Calculated properties

Task: estimate the DFT-PBEsol result for In₂Ga₂PSb₃ in Amm2.
Answer: energy relative to the composition-weighted average of Ga₄PSb₃ and In₄PSb₃ in their Amm2 forms 15.46 meV per atom